Computed values

formula  symmetry  case  method  mean screening shift of the O 1s core level [eV]
BaSr2(AsO4)2  R-3m  element: O  DFT (r2SCAN)  2.09